Simulation summary

## water-only wet step that hydrolyses the Si-O bond of Si(OH)3-OSi(CH3)3 (silylated oxide or low-k film cluster model), associative pathway in pure water, 3 extra explicit H2O
PBE0-D3(BJ)/SMD//B3LYP-D4 results
remark: this method missed its lab check
Gibbs energy of the reactant complex relative to the separated reactants (25 °C): 6.7 kJ/mol
Gibbs energy of the first intermediate relative to the separated reactants (adduct, 25 °C): 93.9 kJ/mol
Gibbs energy of the second intermediate relative to the separated reactants (adduct, 25 °C): 81.7 kJ/mol
Gibbs energy of the product complex relative to the separated reactants (25 °C): 20.2 kJ/mol

## cubic Y2O3 (Ia-3), Cl on O's site, net spin 0 μB at charge +1 and 1 μB at charge 0
DFT-r2SCAN results
remark: from an extrapolated curve; such values missed their lab check
relaxation energy (charge 0, from the geometry of charge +1): 1.06 eV
Huang Rhys factor (charge 0, from the geometry of charge +1): 27

## BPSG dielectric containing three boron and two phosphorus atoms per 14 silicon atoms (represented by Si28B6P4O75), one NO molecule, at one cell's bottleneck, in a ring of 7 Si, 1 B, 1 P and 9 O atoms, centred 2.21 Å from the nearest atom of the undisturbed glass, closest contact N to B 2.52 Å
r²SCAN+rVV10 results
remark: the glass is a bond-switching model; the search can miss sites where the gas takes an electron or reacts
length of the hop over the barrier: 3.1 Å
largest net move of an atom of the glass in the hop over the barrier: 0.4 Å
barrier of that single hop from its shallower side (at coarser settings): 0.01 eV
barrier of that single hop from its deeper side (at coarser settings): 0.67 eV

## bare rutile SnO2(110), ordered monolayer of the phosphonic acid C4H11O3P (R-PO(OH)2 → RPO3H* + H*, R = butyl, H* on a surface anion), 3.11 molecules per nm², 2 per cell
rev-vdW-DF2 results
remark: this kind of calculation missed its lab check; sensitive to the slab's thickness; such changes were mostly too negative; a proton has passed between the heads, so the equation gives their average form
change in work function on coating (the step in the vacuum level, with no band bending): -1.59 eV

## ZnInGaO4 (R3m), Sn(Zn) center, ordered cell, defect charge +2
HSE06 (partly with r²SCAN force constants) + T-matrix results
remark: not checked against measurements; the defect's scattering is probably a little low; a charged defect's resonance can depend on the cell's size; the real, disordered material conducts heat much less well
lowest resonant phonon-scattering frequency (sharp or broad, from the scattering phase shifts): 5.1 THz

## gaseous CoCp(NCMe), name: (acetonitrile)(cyclopentadienyl)cobalt
ωB97M-V//ωB97X-D3(BJ) results
Co 3d share of the extra electron's orbital in the relaxed anion: 92 %
C 2p share of the extra electron's orbital in the relaxed anion: 6 %
root-mean-square radius of the extra electron's orbital in the relaxed anion: 1.0 Å

## hydroxylated (001) face of anatase-phase TiO2 bearing 4.7 terminal OH groups per square nanometer, surface Ti atom (bonded to 5 O, and to C of the adsorbate; 1.5 Å below the adsorbate-free surface's top heavy atom) beside intact adsorbed 1,3-dimethylimidazol-2-ylidene, adsorbed at an areal density of 0.78/nm²
r²SCAN on r²SCAN+rVV10 geometries results
remark: the real surface's full reconstruction is left out; at best metastable, as a reacted form is lower
Bader charge of Ti (ground state): 2.31 e
Bader charge of Ti (with the core hole, counting its charge): 2.08 e

## BP (F-43m), tensile axis ∥ [110], all other σ_ij = 0
DFT-r2SCAN results
remark: past the first instability in r2SCAN
distance between the B-P neighbours that the load stretches most (at 22.5% tensile strain): 2.220 Å
distance between the B-P neighbours that the load stretches most (at 25% tensile strain): 2.250 Å
distance between the B-P neighbours that the load stretches most (at 27.5% tensile strain): 2.280 Å
distance between the B-P neighbours that the load stretches most (at 30% tensile strain): 2.309 Å
distance between the B-P neighbours that the load stretches most (at 32.5% tensile strain): 2.339 Å

## Ti2CN (I41/amd), Cr migration by the vacancy mechanism, an ordered alloy, on Ti's site, paired with a vacancy of Ti
PBEsol on r²SCAN geometries results
remark: not checked against measurements
solute-vacancy binding energy (positive if they attract): 0.17 eV

## amorphous InZnO_x (In/Zn = 1/3), O atom (bonded to 4 Zn; 3.30 Å from the defect) at an O vacancy (charge +2; the missing O was bonded to 2 In and 2 Zn; nearest metals Zn at 2.3 Å, Zn at 2.4 Å, In at 2.5 Å, In at 2.6 Å and Zn at 2.9 Å)
DFT-r2SCAN results
remark: not checked against measurements; a learned potential made the glass; without the cell's charged background, about 0.2 eV higher per unit of positive charge; with the core hole its sign may differ
initial-state O 1s binding-energy shift (relative to its element's mean in the defect-free film): 0.47 eV
initial-state O 1s binding-energy shift (relative to the same atom without the defect): 0.26 eV

## HfO2 (Pca21), N on O's site next to N on O's site, charge +3, spin 1/2, on the O site with 3 Hf at a mean 2.10 Å and the O site with 4 Hf at a mean 2.18 Å, about C1 symmetry, nucleus: Hf with 5 O at 1.96 to 2.16 Å and 2 N at 2.24 to 2.40 Å, 2.4 Å from the atom with the most spin
DFT-HSE06 results
remark: the electron may be partly the host's own; the isotropic part lacks core polarization
principal ¹⁷⁷Hf hyperfine value (smallest in size): -4.48 MHz
principal ¹⁷⁷Hf hyperfine value (middle in size): -25.2 MHz
principal ¹⁷⁷Hf hyperfine value (largest in size): -26.1 MHz

## reaction Mo((CH3)3CN)2(N(CH3)2)2* → Mo((CH3)3CN)(N(CH3)2)2* + (CH3)3CN* on Si-terminated tetragonal MoSi2(112) precovered with 3.6 I per nm², supercell area of 1.65 nm²
RPBE//rev-vdW-DF2 results
remark: the surface itself rearranges; the reactant is unbound in this method, so this means little
activation barrier from the adsorbed reactant: 2.97 eV

## bare molybdenum (110) substrate, band of the rock of CH3 bonded to C (mixed with the twist of CH2 bonded to C and three Mo; the lower in wavenumber of 2 such; one mode per cell) at the reacting site before the step Et* → CH2=CH2* + H* (earlier: Et is adsorbed alone), 1.1 nm² surface cell
r²SCAN+rVV10 results
share of the named motion in the band: 75 %

## m-ZrO2, (Ti(Zr)–Si(Zr)) defect complex, charge 0, atom: O with 1 Si at 1.66 Å, 1 Zr at 2.20 Å and 1 Ti at 2.25 Å, 1.7 Å from the defect
PBEsol ΔSCF on r²SCAN geometries results
remark: such values missed their lab check
core-level O 1s binding-energy shift (relative to the same site in the perfect crystal): 0.70 eV
core-level O 1s binding-energy shift (relative to the mean over O's sites in the perfect crystal): 0.48 eV

## SiO2 on the {0001} faces of 4H-SiC, C atom (bonded to 1 C at 1.58 Å and 3 Si at 1.91 to 1.95 Å; 1.7 Å from the defect's centre; 3.2 Å into the 4H-SiC from the interface at the C face (000-1) of 4H-SiC) at a Si vacancy (charge +1; spin moment 1 μB; 3.8 Å into the 4H-SiC from the interface at the C face (000-1) of 4H-SiC) in a stack
PBEsol ΔSCF on HSE06 geometries results
remark: atoms' shifts narrowly missed their lab check; one small model of the interface; atoms move off their sites
initial-state part of the C 1s shift (relative to the mean line inside the 4H-SiC without the defect): 1.22 eV
final-state (screening) part of the C 1s shift (relative to the mean line inside the 4H-SiC without the defect): -0.07 eV

## amorphous GaZnO_x (Ga/Zn = 1/5), O atom (neighbours Ga at 1.88 Å (which has 4 O), Zn at 1.95 Å (4 O), Zn at 1.99 Å (4 O), Zn at 2.01 Å (5 O)), non-defective cell, melt-quench realization 3
r²SCAN ΔSCF results
remark: not checked against measurements; a learned potential made the glass
core-level O 1s binding-energy shift (relative to its element's mean in the defect-free film): 0.13 eV